{"compound": "4H-SiC", "space_group": "P63mc", "system": "vanadium (V, which isn't a vacancy) on Si's site next to interstitial C, 4H polytype, charge +1, spin 1, on the quasi-cubic site of Si, about C3v symmetry, nucleus: V with 5 C at 1.75 to 2.24 Å and 3 Si at 2.58 Å, part of the defect and with the most spin", "method": "DD-PBE0 on HSE06 geometries", "remark": "not checked against measurements; the ground state is unsure", "eQV_zz/h (⁵¹V) [MHz]": 7.92}